Q: What does LAK on r2SCAN geometries give for a Zn atom (bonded to 4 O at 1.94 to 2.08 Å) in amorphous In-Ga-Zn oxide (In:Ga:Zn = 1:1:4) (defect-free, quenched sample 5) (remark: such values missed their lab check; a learned potential made the glass)?
A: The ⁶⁷Zn NMR quadrupolar coupling parameter C_Q is 36.7 MHz.

Task: estimate the harmonic transition-state theory on optB88-vdW//rev-vdW-DF2 result for WOF₄* → WOF₃* + F* on Cl-precovered, Si-terminated tetragonal WSi₂(112) (6.4 Cl/nm²) (1.24 nm² surface supercell) (remark: the same calculation in rev-vdW-DF2 missed its lab check on clean surfaces' barriers; the layer has a lower arrangement that the search missed; the surface itself rearranges; may include a further rebuilding of the surface; may be too fast, as any rise to the separated fragments isn't counted).
Answer: log10(reaction probability per collision from the gas) at 300 °C, site blocking by the layer ignored -5.4

Q: What does rev-vdW-DF2//r2SCAN+rVV10 give for (111)-oriented bixbyite Y₂O₃ fluorinated to 3.1 bridging F per nm² and then covered with 1.0 adsorbed HF per nm² (surface unit cell of 1.94 nm²)?
A: The ΔV_vac relative to the unmodified surface, referenced to the bulk-like potential in the slab interior is -0.29 eV.

Q: What does LAK on r2SCAN geometries give for P6_3mc ZnO with a substitutional Tl_Zn concentration of 5.9×10²⁰ cm⁻³ (1.39% of Zn sites) (non-SOC calculation, ordered array of neutral impurities, host at its undoped r2SCAN lattice constants) (remark: not checked against measurements; its carriers are neither clearly free nor bound; the conduction band edge is ill-defined)?
A: The dopant-induced energy shift of the lowest level arising from conduction-band-edge splitting in the majority-spin channel is -0.430 eV, the spectral weight of the lowest majority-spin level of the split conduction band minimum is 65 %, the energy shift upon doping of the second-lowest majority-spin level of the split conduction band minimum is 0.586 eV and the percentage spectral weight of the second-lowest split CBM level, majority-spin channel is 34 %.

Task: estimate the hybrid DFT (HSE06) result for La on Al's site next to interstitial Cu in α-Al2O3 [R-3c] (charge 0, spin 1/2, about C1 symmetry, nucleus: La with 9 O at 2.15 to 2.95 Å, part of the defect, 2.78 Å from the atom with the most spin) (remark: hardly checked against measurements for such a metal; this charge is never the stable one; the isotropic part lacks core polarization).
Answer: A_iso(¹³⁹La) 130 MHz and anisotropic ¹³⁹La hyperfine coupling constant b (A∥ = a + 2b) 19.6 MHz

Q: What does DFT (r2SCAN) give for a Zn atom (bonded to 4 O; 3.13 Å from the defect) at an O vacancy (charge +2; the missing O was bonded to 2 Ga and 2 Zn; nearest metals Zn at 2.1 Å, Ga at 2.2 Å, Ga at 2.5 Å, Zn at 2.6 Å and Zn at 3.1 Å) in amorphous gallium-zinc oxide (1:2 Ga:Zn) (remark: not checked against measurements; a learned potential made the glass; includes a lasting rearrangement of the glass; without the cell's charged background, about 0.2 eV higher per unit of positive charge; with the core hole its sign may differ)?
A: The Zn 1s binding energy shift without final-state effects, relative to the Zn average in the defect-free film is -0.05 eV and the Zn 1s binding energy shift in the initial-state approximation, relative to the same atom without the defect is 0.04 eV.

Task: estimate the DFT (r2SCAN) result for an O atom (bonded to 2 In and 2 Zn; to 1 In and 3 Zn without the defect; 2.34 Å from the defect) at an O vacancy (charge +2; the missing O was bonded to 2 In and 2 Zn; nearest metals Zn at 2.1 Å, In at 2.2 Å, In at 2.3 Å, Zn at 2.5 Å and Ga at 2.7 Å) in amorphous InGaZnO4 (cooled at 3 K/ps) (remark: not checked against measurements; a learned potential made the glass; includes a lasting rearrangement of the glass; without the cell's charged background, about 0.2 eV higher per unit of positive charge; with the core hole its sign may differ).
Answer: O 1s binding energy shift without final-state effects, relative to the O average in the defect-free film 0.08 eV and O 1s binding energy shift in the initial-state approximation, relative to the same atom without the defect 0.49 eV

Task: estimate the LAK ΔSCF on r2SCAN geometries result for a Zn atom (neighbours O at 1.96, 1.96 and 2.05 Å; H at 1.68 Å; nearest metal Zn at 2.61 Å; 1.68 Å from the defect) at an O vacancy holding one H (charge -1; as H on metal; the missing O was bonded to 4 Zn; nearest metals Zn at 1.6 Å, Zn at 1.7 Å, Zn at 1.7 Å, Zn at 2.2 Å and Zn at 3.5 Å) in amorphous Ga-Zn oxide (Ga:Zn = 1:5) (remark: not checked against measurements; a learned potential made the glass; metals trap two of the electrons, and in HSE06 such forms are almost never as stable as charge +1; without the cell's charged background, about 0.2 eV higher per unit of positive charge).
Answer: Zn 2p chemical shift in binding energy, referenced to the average of all Zn sites in the defect-free film 0.34 eV

Q: What does transition-state theory on HSE06-D3(BJ)//r2SCAN+rVV10 with a ωB97M-V cluster correction give for the reaction O-Si(OMe)3* + H2O → O-Si(OH)(OMe)2* + MeOH (co-reactant's ligand exchange; following O-H* + Si(OMe)4 → O-Si(OMe)3* + MeOH; the grafted Si is bonded to one O of the surface) on α-cristobalite SiO₂(101) surface with 4.9 single silanol groups/nm² (1.63 nm² surface cell) (remark: r2SCAN+rVV10 missed its lab check on barriers; a higher saddle may lie on the way)?
A: The log_10 k(300 °C) for barrier crossing by the adsorbed reactant (k in s⁻¹) is -0.7 and the log_10 k(400 °C) for barrier crossing by the adsorbed reactant (k in s⁻¹) is 0.9.

Q: What does DFT (r2SCAN) give for an O atom (bonded to 3 Ga; 3.77 Å from the defect) at interstitial H (charge +1; as a hydroxyl; nearest metals Ga at 2.3 Å, Zn at 2.3 Å, Ga at 2.6 Å, Ga at 2.7 Å and Ga at 2.8 Å) in amorphous gallium-zinc oxide (5:1 Ga:Zn) (remark: not checked against measurements; a learned potential made the glass; includes a lasting rearrangement of the glass; without the cell's charged background, about 0.2 eV higher per unit of positive charge; with the core hole its sign may differ)?
A: The O 1s binding energy shift without final-state effects, relative to the O average in the defect-free film is 0.33 eV and the O 1s binding energy shift in the initial-state approximation, relative to the same atom without the defect is 0.01 eV.

Q: What does DFT (PBEsol) give for amorphous Al2La (melt-quenched) (remark: a learned potential made the glass)?
A: The typical nearest-neighbour La–La separation is 3.51 Å, the La-to-closest-Al separation (typ.) is 3.09 Å and the typical nearest-neighbour Al–Al separation is 2.63 Å.

Task: estimate the PBEsol on r2SCAN geometries result for Si on Ta's site in amorphous Ni50Ta50 (mean over sites) (remark: not checked against measurements; a learned potential made the glass; only 2 sites gave a value).
Answer: site-substitution energy against elemental bulk Si and Ta -1.19 eV

Q: What does DFT (r2SCAN) give for Ti on Al's site next to Y on Al's site in wurtzite AlN [P63mc] (in its lowest form at each charge) (remark: not checked against measurements)?
A: The min eig(Pij), elastic dipole tensor, q = -1, EF − E_VBM = 0 (positive for expansion) is 7.1 eV, the intermediate principal component of the defect elastic dipole in charge state -1, Fermi energy at the valence-band maximum, positive for a defect that expands the host is 34.4 eV and the highest principal component of the elastic dipole tensor, P_max (charge state -1, Fermi level at the valence band maximum, positive for expansion of the host) is 34.7 eV.

Task: estimate the ωB97M-V/SMD//B3LYP-D4 result for silicon–bromine bond cleavage by H₃PO₄ in aqueous media on a halogen-etched silicon surface modeled as a Si(SiH₃)₃–Br cluster (3 additional explicit water molecules, 1 M etchant, associative mechanism) (remark: this method missed its lab check).
Answer: electronic part (gas phase) of the Gibbs activation barrier at 25 °C -30.9 kJ/mol, continuum solvation contribution to the Gibbs energy of activation at 25 °C -6.6 kJ/mol, ZPE part of the Gibbs barrier (25 °C) 6.3 kJ/mol and thermal enthalpy term in the activation free energy at 25 °C -1.0 kJ/mol

Task: estimate the DFT (r2SCAN) result for the recoil ejection of W from the surface of initially bare W(110), then modified (added Cl: 7.1 per nm²) (kick along the outward normal to the W atom, which has 10 W-W and 2 W-Cl bonds to the surface and lies 1.93 Å below the highest atom, 0.85 nm² cell at 0 K) (remark: this method missed its lab check on differences between elements' cohesive energies; the free atom's calculated spin isn't the real one's).
Answer: energy to remove a neutral W atom to infinity without relaxation 9.20 eV

Task: estimate the HSE06-D3(BJ) on r2SCAN+rVV10 geometries result for one S atom on free-standing monolayer h-BN with a vacancy cluster of one N and its three nearest neighbours (remark: r2SCAN+rVV10 missed the one such barrier measured; bonds of the sheet break open; the top is no saddle, but the path's highest minimum; partly strain, at r2SCAN+rVV10's lattice constant).
Answer: energy at the translocation transition state referenced to the gas-phase atom -6.83 eV and energy relative to an adatom on the pristine sheet, at the transition state for passing through -6.05 eV

Q: What does optB88-vdW//rev-vdW-DF2 give for the reaction Ti(N(CH3)2)2Cl2* → Ti(CH3NCH2)(N(CH3)2)Cl2* + H* on Al-terminated Al3Ti(110) precovered with 8.6 Cl per nm² (1.4 nm² surface supercell) (remark: the same calculation in rev-vdW-DF2 missed its lab check on clean surfaces' barriers; the surface itself rearranges; may include a further rebuilding of the surface; the layer is metastable; it binds differently on the clean surface)?
A: The change in transition-state energy from the clean surface, with both energies relative to the gas is 0.97 eV.

Task: estimate the hybrid DFT (HSE06) result for an In vacancy near the In-terminated InAs(001)/HfO₂ interface (6.7 Å into the InAs from interface 2, the lower cation-terminated (001) face of InAs against HfO2, at a site bonded to 4 As) (remark: one site in one model; the defect moves or rebonds away from this site; this method missed its lab check).
Answer: isotropic 115In hyperfine splitting constant of the atom bearing the most spin density, in the +2 charge state 2929.2 MHz

Q: What does DFT (r2SCAN) give for interstitial He in Ti5Si3 [P63/mcm] (most stable site, He next to 3 Ti)?
A: The energy quantum of the softest of the three localised helium vibrations with the host held fixed is 39 meV, the He vibrational energy ħω (middle of three modes, frozen host lattice) is 62 meV and the highest vibrational mode energy ħω of He (host atoms fixed) is 62 meV.

Q: What does r2SCAN+rVV10 give for one Cl atom on free-standing monolayer h-BN with a four-atom hole (one N and its three neighbours) whose 6 rim atoms each carry one H (at the transition state for passing through)?
A: The highest harmonic vibrational frequency of the guest (sheet fixed) is 261 cm-1 and the 2nd largest harmonic wavenumber from the guest-only partial Hessian (sheet frozen) is 216 cm-1.

Task: estimate the r2SCAN ΔSCF on r2SCAN+rVV10 geometries result for a C atom (in C4H13N2OSn; bonded to 3 H and N; one of 4 alike) of the adsorbed product of the step O-Sn(NMe2)3* + H2O → O-Sn(NMe2)2(OH)* + HNMe2 (earlier: Sn(NMe2)4 binds at O-H and loses NMe2 as HNMe2) on hydroxylated w-ZnO(0001) with a bridging OH coverage of 5.6 nm⁻² (adsorbed at a surface density of 0.92 × 10¹⁴ per cm²) (remark: not checked against measurements; the slab has an unscreened polarization field; the product may have lower forms).
Answer: C 1s BE shift vs. C bonded to 3 H and N in Sn(NMe2)4(g) -2.24 eV, C 1s XPS binding energy shift due to initial-state effects, relative to C attached to 3 H and N in tetrakis(dimethylamino)tin (TDMASn) vapor -1.43 eV and screening contribution to the C 1s binding-energy shift relative to C bonded to 3 H and N in tetrakis(dimethylamido)tin vapour -0.81 eV

Task: estimate the r2SCAN+rVV10 result for wurtzite-type GaN with beryllium substituted on 12.5% and germanium on 12.5% of the cation sites (zero pressure, single Ga₃₆Be₆Ge₆N₄₈ SQS realization, lowest switching path found with all atoms free to move independently, 48 f.u.) (remark: not checked against measurements).
Answer: energy barrier to polarisation reversal, ΔEb 101.5 meV per formula unit

Q: What does DFT (r2SCAN) give for a Si vacancy with added H near the interface of Si4O5N2 on Si(001) (1.0 Å into the Si from interface 1) (remark: one site in one model; the passivant doesn't stay bonded at the defect; the defect moves or rebonds away from this site; not checked against measurements)?
A: The binding energy (positive = bound) relative to interstitial H located 5.5 Å into the Si, with the Fermi level at the Si valence band maximum is 2.08 eV and the H binding energy referenced to an interstitial site 5.5 Å inside the Si (Fermi level at the center of the Si bandgap, positive if favorable) is 2.26 eV.

Task: estimate the LAK on r2SCAN geometries result for an O atom (bonded to 4 Zn; 3.46 Å from the defect) at an O vacancy holding one H (charge -1; as H on metal; the missing O was bonded to 1 In and 3 Zn; nearest metals Zn at 1.9 Å, Zn at 2.1 Å, Zn at 2.1 Å, In at 2.2 Å and Zn at 3.1 Å) in amorphous indium-zinc oxide (1:3 In:Zn) (remark: such values missed their lab check; a learned potential made the glass; it may ionize in a larger cell; metals trap two of the electrons, and in HSE06 such forms are almost never as stable as charge +1).
Answer: ¹⁷O quadrupole coupling constant (C_Q) -3.44 MHz

Q: What does r2SCAN with half a core hole give for an O atom (neighbours Ga at 2.00 Å (which has 5 O), In at 2.09 Å (5 O), In at 2.16 Å (6 O), In at 2.44 Å (7 O)) in amorphous In-Ga oxide (In:Ga = 2:1) (defect-free, quenched sample 2, 1 eV broadening, energy scale calibrated to ZnO's measured peak) (remark: not checked against measurements; a learned potential made the glass)?
A: The cross section at the 1st of 3 maxima in the O K-edge NEXAFS spectrum is 0.99 Mb, the O K-edge XANES peak height (absolute cross section, 2nd of 3 peaks) is 0.97 Mb and the σ_abs at the 3rd of 3 O K-edge peaks is 0.46 Mb.

Q: What does ωB97X-D3(BJ) give for the transition state of the gas-phase ligand exchange SnH2Cl2 + AlH3 → SnH3Cl + AlH2Cl (singlet path)?
A: The distance between the Al and Cl atoms of the bond being made is 2.23 Å and the Mayer bond order of the incipient Al···Cl bond is 0.75.

Q: What does rev-vdW-DF2 give for an ordered monolayer of the alcohol C8H18O (R-OH → RO* + ½ H2, R = octyl) on clean Cu(100) single-crystal surface (5.26 molecules/nm², 2 per cell) (remark: not checked against measurements)?
A: The average reaction energy per adsorbate (uncoated surface and gas as reference, negative = favourable) is -1.03 eV, the areal reaction energy ΔE/A (uncoated surface and gas as reference, ΔE < 0 favorable) is -5.4 eV/nm² and the Φ_bare is 4.81 eV.

Q: What does DFT (r2SCAN) give for the (Sn_Hf–Sn_Hf) defect complex in monoclinic hafnium dioxide (global-minimum configuration found for each charge state) (remark: not checked against measurements)?
A: The relaxation volume at charge -2, Fermi level at the top of the valence band is 18.3 Å^3, the relaxation volume ΔV_rel of the -2 charge state, Fermi energy at the conduction band edge is 16.5 Å^3, the strain derivative of the defect formation energy, dE_f/dε, for biaxial tension in the (001) plane, q = -2, EF at the VBM is -248 meV/% and the formation energy change per unit tensile strain under [100] uniaxial stress, q = -2, EF at the valence band maximum is -186 meV/%.

Task: estimate the hybrid DFT (HSE06) result for one Cl atom replacing one O atom in a-Ga₂O₃ (on a threefold-coordinated O site with Ga neighbors at 1.79, 1.86 and 1.98 Å in the pristine host) (remark: a learned potential made the glass; not checked against measurements; one site in one model).
Answer: reaction energy for filling the oxygen vacancy with ½Cl₂ (charge state 0 → +1, Fermi level at the CBM, negative if favorable) 0.00 eV

Q: What does DFT (r2SCAN) give for H interstitial close to the Ge(001)/Al₂O₃ interface (0.3 Å into the Ge from interface 2, the lower (001) face of Ge against Al2O3, bonded to 1 O at charge +1, bonded to 1 O at charge -1) (remark: one site in one model; one charge is only metastable; its rebonding leaves an atom further out short of a bond; the same calculation in HSE06 missed its lab check)?
A: The (+1/0) charge transition level above the Ge VBM is 1.90 eV.

Q: What does ωB97X-D3(BJ) give for the pre-reaction complex of the gas-phase protolysis Si(OCH₃)(OH)₃ + H₂O → Si(OH)₄ + CH₃OH (spin multiplicity 1)?
A: The r_H–O (bond formed during the reaction) is 1.96 Å and the bond order (Mayer) of the H–O bond formed on going from reactants to products is 0.04.

Q: What does PBEsol on HSE06 geometries give for the Se_O defect in monoclinic zirconium oxide [P2₁/c, No. 14] (charge +1, spin 1/2, on the O site with 3 Zr at a mean 2.09 Å, about C1 symmetry, nucleus: O with 3 Zr at 2.09 to 2.20 Å, 2.58 Å from the atom with the most spin) (remark: this charge is never the stable one)?
A: The isotropic hyperfine parameter a for ¹⁷O is -9.39 MHz, the anisotropic part b of the ¹⁷O hyperfine interaction (A∥ = a_iso + 2b) is -7.99 MHz, the ¹⁷O nuclear quadrupole coupling e²Qq/h is -1.08 MHz and the site spin magnetisation (Voronoi-cell integration) is 0.052 electrons.